DFT results

rev-vdW-DF2 predicts that Ru(EtCp)(dmpd) adsorbed on Ru(0001) precovered with 7.5 O per nm² (1.59 nm² cell, dmpd: 2,4-dimethylpentadienyl) has a total net Bader charge summed over the adsorbate atoms of 0.47 e, a work function change upon adsorption, ΔΦ of -1.75 eV and a highest adsorbate normal-mode frequency (harmonic approximation) of 3148 cm-1.